{"compound": "Nb Σ5(310) with C and H", "method": "GGA-PBE", "E_GB [J/m^2]": 0.509, "ΔE_seg [eV per solute]": -0.714, "embrittling potency of the solute [eV per solute]": -0.214, "weakest-bound solute segregation energy [eV]": -0.146}
{"compound": "Ir Σ5(310) grain boundary co-doped with B and Ca", "method": "PBE", "E_GB [J/m^2]": -0.976, "ΔE_seg [eV per solute]": -1.87, "embrittling potency of the solute [eV per solute]": 0.804}